[DFT-r2SCAN] calcium metagermanate (C2/c): formation energy = -2.52 eV per atom; vs experimental value: CaGeO3 (triclinic, P-1): formation enthalpy = -2.6642 eV/atom (298 K)